First-principles data

Al7InN8 in P3m1
functional: DFT (r2SCAN)
mixing energy relative to InN and AlN in the P63mc structure: 38.98 meV atom⁻¹

hexagonal ordered Al<sub>0.25</sub>In<sub>0.75</sub>N in P6<sub>3</sub>mc
functional: r²SCAN+D3(BJ)
remark: doubtful: it includes the strain energy of another functional's geometry
mixing energy relative to InN and AlN in the P63mc structure: 25.60 meV atom⁻¹

monoclinic ordered Al<sub>0.625</sub>In<sub>0.375</sub>N in Cm
functional: DFT-LDA
remark: doubtful: it includes the strain energy of another functional's geometry
mixing energy relative to InN and AlN in the P63mc structure: 50.34 meV atom⁻¹